Simulation summary

A surface Al atom (bonded to 5 O, and to O of the adsorbate; 1.8 Å below the adsorbate-free surface's top heavy atom) beside intact adsorbed Ti(OMe)4 on OH-terminated amorphous Al2O3 (7.2 OH nm⁻²) (coverage = 0.90/nm2) was studied in PBEsol ΔSCF on r2SCAN+rVV10 geometries (remark: its lab check passed, but had no case like this; one small patch, and a learned potential made the glass; the surface is metastable, as it has a lower form), where its core-level Al 2p3/2 binding-energy shift (relative to the substrate's own line) equals 0.72 eV.